Calculated properties

| Compound | Symmetry | Method | Volumetric mass density [g/cm3] | ΔE vs. competing phases [meV per atom] | Cohesive energy [eV atom⁻¹] | Total DOS at the Fermi energy [per eV per atom] |
|---|---|---|---|---|---|---|
| Sr$_{2}$ScSn$_{2}$ | Cmmm | DFT (PBE) | 4.61 | 45 | 3.35 | 0.36 |